Crystal & Symmetry & Case & Method & Remark & Result & experiment \\
\hline
antifluorite diiridium phosphide(111) slab & - & 16.1 Å film & DFT-PBE & doubtful & density of states N(E) averaged over approximately E_F ± 0.2 eV 0.324 states/eV per atom & - \\
potassium iodide & Fm-3m, No. 225 & neutral O_{i}, 32-atom cell & DFT-PBEsol & - & calculated maximum gap around the Fermi energy 2.469 eV; calculated HOMO-LUMO energy gap ΔE_HL 2.469 eV & undoped KI (rocksalt, Fm-3m): band gap = 6.0 eV \\
B2NP(11-20) slab & R3m, No. 160 & 8.7 Å film & LAK & - & electron affinity χ 4.29 eV & - \\
In4AsP2Sb & I-42m, No. 121 & - & DFT-r2SCAN & doubtful: it includes the strain energy of another functional's geometry & formation energy referenced to the I-42m phases of In4P3Sb and In4As3Sb 7.090 meV atom⁻¹ & - \\
Zr3Ta2C5 & R-3m, No. 166 & - & PET-OMAD-S (machine-learned potential) & - & volume 11.9 A^3/atom & - \\
TaWS3Te & P3m1, No. 156 & neutral S_{i}, 24-atom cell, from the pure elements & DFT (LDA) & doubtful: it includes the strain energy of another functional's geometry & defect formation enthalpy ΔH_f 2.41 eV & - \\
MoPI & P63mc & Se substituting for I, 1 in 8 & rev-vdW-DF2 & - & ΔE_sub -1.04 eV & - \\
TaAl(11-20) slab & R-3m, No. 166 & 8.8 Å film & DFT-PBEsol & doubtful: it includes the strain energy of another functional's geometry & surface energy σ 2.10 J/m² & - \\